Computed values

Calculations on PoO2 in Fm-3m with PBE0 yield a magnetic moment of 0.00 μB/atom.
With DFT (r2SCAN), we obtain for the (11-20) face of Ti-Co-Ga compound TiCo3Ga2 in P-3m1, no. 164 a surface energy of 2.04 J/m2.
Calculations on lead gallium oxide (PbGa2O4) in Ama2, no. 40 with Kwant, on bands from HSE06 with spin-orbit coupling (remark: or less) yield a tunnelling current at a reverse bias of 0.3 V of -6 log₁₀ of A/cm².
Calculations on the (40-1) face of Rb2InGe4As7 in Cm, no. 8 with DFT (r2SCAN) yield a surface energy of 0.34 J/m2.